Calculated properties

Crystal, Symmetry, Case, Functional, Remark, Result
O₂Ru, P4₂/mnm, "Clᵢ migration, at rest Cl takes a site of O and pushes that atom out", RPBE on rescaled r2SCAN geometries, "not checked against measurements; run without spin, though r2SCAN would give the crystal moments; an unconverged hop may be higher; reaching this path from the most stable site may cost more", migration energy Em along [001] excluding zero-point energy 1.03 eV; Em along [001] (incl. r2SCAN ZPE) 1.01 eV
breakup of surface-bound HCOOH into adsorbed HCO and OH fragments on the (0001) face of ruthenium already carrying 5.9 CO per square nanometer, -, 1.02 nm² cell, harmonic transition-state theory on rev-vdW-DF2, this method missed its lab check on clean surfaces' barriers; any barrier to entering the layer is left out, "log10 of the reactive sticking probability at 300 °C, assuming no blocking by the layer -0.5"
HfO₄Zr, Pc, "La–Al complex (LaZr–AlZr), polar orthorhombic phase, Hf and Zr in alternate (001) planes, charge -1, spin 1/2, about C1 symmetry, nucleus: Zr with 7 O at 2.06 to 2.22 Å, 2.15 Å from the atom with the most spin", HSE06, this charge is never the stable one; the isotropic part lacks core polarization, "b(⁹¹Zr) (axial hf coupling, A∥ = a + 2b) 0.21 MHz"
Ru₇₂Mo₁₈N₁₀ in amorphous form, -, melt-quenched, GGA-PBEsol, a learned potential made the glass, mass per unit volume 11.4 g/cm³
Sb on Ta's site in amorphous Ta50C25N25, -, mean over sites, RPBE on r2SCAN geometries, not checked against measurements; a learned potential made the glass, substitution energy with bulk Sb and bulk Ta as reference states 3.81 eV
amorphous indium-gallium oxide (1:1 In:Ga), -, "O atom (bonded to 2 In and 1 Ga; 2.77 Å from the defect) at an O vacancy (charge 0; the missing O was bonded to 2 In and 2 Ga; nearest metals Ga at 1.3 Å, In at 1.9 Å, In at 2.2 Å, Ga at 2.6 Å and Ga at 3.6 Å)", r²SCAN, not checked against measurements; a learned potential made the glass; with the core hole its sign may differ, initial-state O 1s core-level binding energy shift relative to the O average in the defect-free film -0.46 eV; defect-induced initial-state shift in the O 1s binding energy of the same atom -0.01 eV
"Ge(100)-(2×1), with one OH and one H on each dimer, and every OH on the same side of the row", -, "band of the torsion of OH bonded to Ge (the lower in wavenumber of 2 such; one mode per cell) at the reacting site after the step O-H* + Hf(NEtMe)4 → O-Hf(NEtMe)3* + HNEtMe, 1.3 nm² cell", r2SCAN+rVV10, not checked against measurements; the product may have lower forms, IR band intensity per simulation cell (electric field along the surface normal) 1.7 km/mol
Pca2₁ ZrO₂ with an uncompensated oxygen-vacancy concentration of 1.56% of the O sublattice, -, "(111) film at 0% biaxial strain, Zr32O63 cell, uniform polarization reversal with oxygen crossing the cation planes, through Pbcm", r2SCAN+rVV10, -, cell volume per cation at the saddle point 33.15 Å³; calculated band gap (at the transition state) 1.99 eV
α-cristobalite SiO2(101) with 4.9 single silanols per nm², -, "band of the Si-O stretch of OH bonded to Hf and Si (one mode per cell) at the reacting site before the step O-HfBr3* + H → O-HfBr2* + HBr (earlier: HfBr4 binds at O-H and loses Br as HBr), 1.6 nm² cell", r2SCAN+rVV10, "such values missed their lab check in r2SCAN+rVV10; less sure, as it couples to atoms that were held", harmonic frequency ω 825 cm-1; harmonic frequency ω of the deuterated analog (D for H) 808 cm-1
"bare θ-TaN(0001), ending in Ta", -, "ordered monolayer of the phosphonic acid C4H11O3P (R-PO(OH)2 → RPO3H* + ½ H2, R = butyl)", rev-vdW-DF2, "not checked against measurements; the uncoated surface has a lower, rebuilt form; a small difference, which magnifies errors; at one density or more, a head's P has sunk onto the metal, so it's no plain phosphonate; at one density or more, a proton has passed between the heads, so the equation gives their average form", "incremental reaction energy per added molecule (3.84 → 4.48 nm⁻², negative if exothermic) -2.0 eV"
substitutional Mg at the Al site in an amorphous Al₂O₃ stack between Mo(110) electrodes with 6.2 extra O/nm², -, "9.4 Å from the electrode's outer plane at interface 2, in the amorphous Al2O3, at a site bonded to 4 O, 8.9×10¹³ per cm²", LAK, one site in one model, defect charge state with EF aligned to the electrode Fermi level -1 e; Bader electrons gained by the electrode from the defect -0.46; Q_Bader(Mg) 1.74 e
O vacancy with added H near the interface of amorphous HfO₂ on monolayer WS₂, -, 1.1 Å into the amorphous HfO2 from interface 1, HSE06+D3(BJ), one site in one model; the defect moves or rebonds away from this site; a lower structure may be missing; the passivant doesn't stay bonded at the defect; includes a wider rearrangement of the stack; not checked against measurements, "E_bind (free H atom reference, >0 = bound), EF = E_VBM of single-layer WS₂ 4.22 eV; H binding energy vs. the free atom, positive when bound, EF at the 1L-WS₂ mid-gap 3.18 eV"